DFT-PBEsol predicts that ordered CaCl1.5Br0.5 (P-6m2) has a static dielectric constant of 9.